At the RPBE at r²SCAN's lattice level, Nᵢ–Ge_Al in w-aluminium nitride (defect charge -2, Cs point symmetry) shows a N–Ge bond length at the defect of 1.783 angstrom.